When P63/mmc Be(0001) on P-4m2 CdZnTe2(100) [zincblende (110)] is calculated with r²SCAN+rVV10 with HSE06 band edges (remark: this method failed a lab check: a barrier's change between two metals on one substrate), the Ec − EF at the interface is 0.305 eV and the EF − Ev at the interface is 1.22 eV.
We ran r²SCAN+rVV10 on a monoclinic NbSb2(20-1)/tetragonal NbGa3(101) junction, fit 3 and found that its work of separation (WoS) is 2.26 J m⁻², its d_min (film–substrate) is 2.63 Å and its work function of NbSb2 minus that of NbGa3 is 0.301 eV.
We ran r²SCAN+rVV10 with HSE06 band edges on orthorhombic SiS2(110) deposited on cubic GaAs(110), fit 2 and found that its valence band offset Ev(SiS2) − Ev(GaAs) is -2.06 eV and its conduction band offset Ec(SiS2) − Ec(GaAs) is 0.511 eV.
We ran HSE06 with spin–orbit coupling on the In0.4375Ga0.5625As0.25P0.75/GaAs interface, (001) orientation, at the in-plane lattice constant of Al0.3125Ga0.6875As and found that its conduction band offset Ec(GaAs) − Ec(In0.4375Ga0.5625As0.25P0.75) is -0.0565 eV, its valence band offset Ev(In0.4375Ga0.5625As0.25P0.75) − Ev(GaAs) is -0.297 eV, its calculated band gap Eg of In0.4375Ga0.5625As0.25P0.75 is 1.65 eV and its calculated band gap Eg of GaAs is 1.29 eV.
We ran r²SCAN+rVV10 with HSE06 band edges on I4/mmm In(001) on Cmc21 K2S3(010) (remark: this method failed a lab check: a barrier's change between two metals on one substrate) and found that its Ec − EF at the interface is 0.789 eV and its EF − Ev at the interface is 1.58 eV.
We ran r²SCAN+rVV10 on a cubic TiTc(100)/orthorhombic BiF3(010) junction (remark: this method failed a lab check: work of separation) and found that its work of separation (WoS) is 2.61 J m⁻².
When a tetragonal Mo5Si3(101)/orthorhombic CdP2(010) junction is calculated with r²SCAN+rVV10 (remark: this method failed a lab check: work of separation), the work of separation (WoS) is 2.05 J m⁻².
We ran r²SCAN+rVV10 on a rhombohedral LaAlO3(01-12)/tetragonal Sr3Ti2O7(001) junction and found that its d_min (film–substrate) is 2.36 Å.
When germanium in aluminum at 400 K is calculated with r²SCAN, the grain-boundary segregation free energy ΔG_seg is -0.369 eV, the segregation energy at the most favorable site is -0.427 eV and the solute misfit volume is 1.99 Å3.
We ran r²SCAN+rVV10 on 1L TiS3 contacted by TiC(100) and found that its unrelaxed separation energy per unit area is 0.511 J m⁻², its interlayer distance is 3.09 Å, its contact work function is 4.62 eV and its change in E_vac after adding the 2D layer is 0.341 eV.
When P4/nmm LaSF(001) on Pm-3m SrTiO3(100) is calculated with r²SCAN+rVV10, the work of separation (WoS) is 0.879 J m⁻², the d_min (film–substrate) is 2.61 Å and the interface dipole barrier is -0.411 eV.
When cadmium polonide (F-43m, no. 216) is calculated with r²SCAN+rVV10, the density ρ is 7.08 g/cm^3, the formation energy with respect to competing phases is -179 meV/atom and the cohesive energy Ec is 2.19 eV atom⁻¹. When it is measured, the density is 7.2 g/cm³ (sphalerite).